When Rh(111) slab with adsorbed atomic Al is calculated with RPBE//rev-vdW-DF2 (remark: the same calculation in rev-vdW-DF2 missed its lab check), the E$_{form}$ relative to bulk Al is -0.75 eV. When SiClF adsorbed on the Co/Si termination of CoSi(100) is calculated with r2SCAN+rVV10//rev-vdW-DF2 (remark: the same calculation in rev-vdW-DF2 missed its lab check; the slab's lower magnetic state isn't used), the formation energy relative to HF(g), SiH$_4$(g), HCl(g) and H$_2$(g) is -3.12 eV. We ran r2SCAN on Cl_i defect in amorphous In-Zn oxide, cation ratio In:Zn = 1:1 (where at net charge -1 it sits as a chloride ion forming a 2.41 Å Cl–In bond plus 2.61 Å and 2.80 Å Cl–Zn bonds, electron chemical potential at the CBM, referred to (1/2)Cl$_2$) (remark: a learned potential made the glass; not checked against measurements; one site in one model) and found that its defect formation energy, q = -1 is -1.03 eV. We ran optB88-vdW//rev-vdW-DF2 on CHCC adsorbed on Co(0001) (remark: the same calculation in rev-vdW-DF2 missed its lab check) and found that its E$_{form}$ using CH$_4$ gas and H$_2$ gas as references is 4.39 eV. When a-InGaZnO (In:Ga:Zn = 1:2:1) with one O atom replaced by N (O site whose first shell was Ga (1.95, 1.98 Å), Zn (2.03 Å) and In (2.16 Å), electron chemical potential at the CBM, atomic chemical potentials set by ½N$_2$ and ½O$_2$) is calculated with HISS (remark: a learned potential made the glass; not checked against measurements, and a related check on crystals missed; one site in one model), the defect formation energy, q = +1 is 5.95 eV and the defect formation energy, q = -1 is 3.07 eV. We ran r2SCAN+rVV10//rev-vdW-DF2 on SiHOC(CH3)(CHC(CH3)(O)) adsorbed on Si-terminated IrSi(011) (axes b < a < c) (remark: the same calculation in rev-vdW-DF2 missed its lab check) and found that its formation energy relative to CH$_4$(g), H$_2$O(g), SiH$_4$(g) and H$_2$(g) is 1.94 eV. When N on O's site in amorphous InGaZnO4 (cooled at 270 K/ps) (at an O site originally bonded to Zn at 2.00 Å, Zn at 2.00 Å, In at 2.09 Å, Ga at 2.26 Å, Fermi level at the conduction band minimum, against ½N2 and ½O2) is calculated with r2SCAN (remark: a learned potential made the glass; not checked against measurements, and a related check on crystals missed; a single hole may be bound too weakly; one site in one model), the defect formation energy, q = 0 is 4.29 eV. We ran rev-vdW-DF2 on Ru(CO)2 adsorbed on Ru(0001) precovered with 7.9 CO per nm² (1.02 nm² cell) (remark: this method missed its lab check on clean surfaces; an adsorbed state may be short-lived) and found that its formation energy referenced to solid Ru and gas-phase CH$_4$, H$_2$O and H$_2$ is 3.87 eV and its shift in adsorption energy vs. the clean surface (positive if weaker) is 1.07 eV. When NH$_2$NH/W(110) is calculated with optB88-vdW//rev-vdW-DF2 (remark: the same calculation in rev-vdW-DF2 missed its lab check), the E$_{form}$ using NH$_3$ gas and H$_2$ gas as references is -0.54 eV. We ran rev-vdW-DF2 on atomic O adsorbed on Al/Ni-terminated NiAl(110) precovered with 4.3 CO per nm² (0.94 nm² surface supercell) (remark: this method missed its lab check on clean surfaces) and found that its E$_{form}$ using H$_2$O gas and H$_2$ gas as references is -1.16 eV and its shift in adsorption energy vs. the clean surface (positive if weaker) is -0.36 eV. When a-InGaZnO (In:Ga:Zn = 2:1:3) with one O atom replaced by F (O site with bonds to Zn (1.88, 1.92 Å) and In (2.04 Å) before defect formation, ε$_F$ at the CBM, μ = ½E(F$_2$) and ½E(O$_2$)) is calculated with r2SCAN (remark: a learned potential made the glass; not checked against measurements; one site in one model; in a larger cell the conduction band may take its electrons), the defect formation energy, q = -1 is 0.51 eV. We ran rev-vdW-DF2 on Si(CH$_3$)$_3$/Pt(111) (remark: this method missed its lab check) and found that its formation energy taking CH$_4$(g), SiH$_4$(g) and H$_2$(g) as reference states is -0.92 eV. When F at an interstitial site in amorphous In-Ga-Zn oxide (In:Ga:Zn = 3:1:2 at. ratio) (site where it relaxes to a fluoride ion in the -1 charge state, F coordinated to Zn (1.94 Å) and In (2.18 Å), Fermi level at the CBM, relative to ½F$_2$) is calculated with r2SCAN (remark: a learned potential made the glass; not checked against measurements; one site in one model), the defect formation energy, q = -1 is -2.87 eV. We ran RPBE//rev-vdW-DF2 on SiBr adsorbed on Si-terminated C54-TiSi2(111) precovered with 17.6 Si per nm² (1.36 nm² cell) (remark: the same calculation in rev-vdW-DF2 missed its lab check on clean surfaces; the surface itself rearranges; the layer rearranges into a lower form than its reference; the layer has a lower arrangement that the search missed; the search may have missed a lower arrangement of the layer) and found that its formation energy taking SiH$_4$(g), HBr(g) and H$_2$(g) as reference states is -1.24 eV and its shift in adsorption energy vs. the clean surface (positive if weaker) is -0.73 eV. When Cl on O's site in amorphous In-Ga-Zn oxide (In:Ga:Zn = 2:3:1) (at an O site originally bonded to Ga at 1.94 Å, Ga at 2.06 Å, In at 2.23 Å, In at 2.37 Å, Fermi level at the conduction band minimum, against ½Cl2 and ½O2) is calculated with HSE06 (relaxed in HSE06) (remark: a learned potential made the glass; not checked against measurements; one site in one model), the defect formation energy, q = +1 is 2.17 eV. We ran r2SCAN+rVV10//rev-vdW-DF2 on CH$_3$N on the Mo/Si-terminated (110) surface of tetragonal MoSi$_2$ (remark: the same calculation in rev-vdW-DF2 missed its lab check) and found that its formation energy taking CH$_4$(g), NH$_3$(g) and H$_2$(g) as reference states is -0.04 eV. When an O vacancy near the interface of amorphous Al2O3 on amorphous SiO2 (5.2 Å into the amorphous Al2O3 from interface 1, at a site bonded to 4 Al, Fermi level at the VBM of amorphous Al2O3, against O2 molecules) is calculated with HISS (remark: one site in one model; includes a wider rearrangement of the stack; not converged with the cell's size; not checked against measurements), the formation energy (q = +1) is 2.82 eV. When an interstitial O2 molecule in amorphous In-Ga oxide (In:Ga = 1:5) (at a site beside a void where it rests at charge 0 as a triplet O2 molecule, with O bonded to no metal, and O bonded to no metal, Fermi level at the conduction band minimum, against O2 gas) is calculated with DD-PBE0 (remark: a learned potential made the glass; not checked against measurements, and a related check on crystals missed; without dispersion; one site in one model), the defect formation energy, q = 0 is 0.88 eV and the defect formation energy, q = -1 is -0.68 eV. When BN adsorbed on the Al/Rh termination of RhAl(110) is calculated with r2SCAN+rVV10//rev-vdW-DF2 (remark: the same calculation in rev-vdW-DF2 missed its lab check), the formation energy taking BH$_3$(g), NH$_3$(g) and H$_2$(g) as reference states is -0.61 eV. When Ni(EtCp) adsorbed on Si-terminated NiSi2(111) is calculated with optB88-vdW//rev-vdW-DF2 (remark: the same calculation in rev-vdW-DF2 missed its lab check), the formation energy relative to Ni(s), CH$_4$(g) and H$_2$(g) is 5.53 eV. We ran r2SCAN+rVV10//rev-vdW-DF2 on Ni(tmeda) adsorbed on Ni/Si-terminated NiSi(111) (tmeda: tetramethylethylenediamine) (remark: the same calculation in rev-vdW-DF2 missed its lab check) and found that its formation energy referenced to solid Ni and gas-phase CH$_4$, NH$_3$ and H$_2$ is 3.46 eV. When CuOCp adsorbed on Cu(111) is calculated with RPBE//rev-vdW-DF2 (remark: the same calculation in rev-vdW-DF2 missed its lab check), the formation energy referenced to solid Cu and gas-phase CH$_4$, H$_2$O and H$_2$ is 8.42 eV. We ran RPBE//rev-vdW-DF2 on Co(iPr-dad) adsorbed on Si-terminated CoSi2(111) (iPr-dad: 1,4-diisopropyl-1,4-diazabutadiene) (remark: the same calculation in rev-vdW-DF2 missed its lab check) and found that its formation energy referenced to solid Co and gas-phase CH$_4$, NH$_3$ and H$_2$ is 8.68 eV. We ran r2SCAN+rVV10//rev-vdW-DF2 on cyclo[CH2CH2CH2CH2CH] adsorbed on Hf/N-terminated HfN(100) (remark: the same calculation in rev-vdW-DF2 missed its lab check; the program warned about an electronic state) and found that its E$_{form}$ using CH$_4$ gas and H$_2$ gas as references is 3.36 eV. When atomic Ir adsorbed on Ir(211) is calculated with RPBE//rev-vdW-DF2 (remark: the same calculation in rev-vdW-DF2 missed its lab check), the E$_{form}$ relative to bulk Ir is 0.47 eV. When CCHCHCCCO/Mo(111) is calculated with rev-vdW-DF2 (remark: this method missed its lab check), the formation energy taking CH$_4$(g), H$_2$O(g) and H$_2$(g) as reference states is 5.18 eV. When Sc(CH3C(O)CHC(CH2)O)(acac)2 adsorbed on Sc/Si-terminated ScSi(010) (axes c < a < b) (acac: acetylacetonate) is calculated with r2SCAN+rVV10//rev-vdW-DF2 (remark: the same calculation in rev-vdW-DF2 missed its lab check; the program warned about an electronic state), the formation energy referenced to solid Sc and gas-phase CH$_4$, H$_2$O and H$_2$ is 6.24 eV. When O at an interstitial site in amorphous In-Ga-Zn oxide (In:Ga:Zn = 5:1:6 at. ratio) (at a site where it rests at charge 0 as a peroxide ion, with O bonded to Ga at 1.88 Å, In at 2.37 Å, and O bonded to Zn at 2.01 Å, Zn at 2.12 Å, In at 2.36 Å, Fermi level at the conduction band minimum, against ½O2) is calculated with r2SCAN (remark: a learned potential made the glass; not checked against measurements, and a related check on crystals missed; one site in one model), the defect formation energy, q = 0 is 1.13 eV. We ran HISS on Cl_i defect in amorphous Ga-Zn oxide, cation ratio Ga:Zn = 2:1 (where at charge -1 it settles as chloride, Cl forming a 2.29 Å bond to Zn and a 2.42 Å bond to Ga, Fermi level at the bottom of the conduction band, ½Cl$_2$ as the reference state) (remark: a learned potential made the glass; not checked against measurements; one site in one model) and found that its defect formation energy, q = -1 is -1.61 eV. We ran HISS on the F-for-O substitution in amorphous In-Zn oxide with 2 In to every 1 Zn (replacing O that was bonded to In at 2.07, 2.15, 2.23 and 2.52 Å, Fermi energy at the conduction band edge, with respect to ½F$_2$ and ½O$_2$) (remark: a learned potential made the glass; not checked against measurements; one site in one model) and found that its defect formation energy, q = +1 is -1.21 eV. When N on O's site in amorphous In-Ga oxide (In:Ga = 2:1) (at an O site originally bonded to Ga at 1.90 Å, In at 2.03 Å, In at 2.18 Å, Fermi level at the conduction band minimum, against ½N2 and ½O2) is calculated with HSE06 (remark: a learned potential made the glass; not checked against measurements, and a related check on crystals missed; one site in one model), the defect formation energy, q = +1 is 4.87 eV and the defect formation energy, q = -1 is 4.69 eV. When cyclo[CH(Si)CHCHCHCH](ads) on TaSi$_2$(10$\bar{1}$2), Si-terminated is calculated with rev-vdW-DF2 (remark: this method missed its lab check), the formation energy taking SiH$_4$(g), CH$_4$(g) and H$_2$(g) as reference states is 4.50 eV.